Q: What does transition-state theory on HSE06-D3(BJ)//r²SCAN+rVV10 give for the reaction O-H* + HfCp(NMe2)3 → O-Hf(C5H5)(NMe2)2* + HNMe2 (HfCp(NMe2)3 = (cyclopentadienyl)tris(dimethylamido)hafnium) at a full inhibitor layer of trimethoxy(phenyl)silane (bound by SiPh(OMe)3 + H* → SiC8H11O2* + CH4O; 2.5 per nm²) on amorphous HfO$_{2}$ film surface with an areal OH density of 6.7/nm² (supercell area 1.19 nm², p$_{gas}$ = 10 Pa) (remark: not checked against measurements; a structure isn't fully relaxed; from a constrained structure, not a true saddle; one patch of a glass that a learned potential made; with estimated vibrations)?
A: The log10 of the surface reaction rate constant relative to the adsorbed state, k in s⁻¹, T = 250 °C is -50.2.